Simulation summary

[sX-LDA] BeZn2SSe2 (Imm2, orthorhombic): theoretical energy gap = 3.01 eV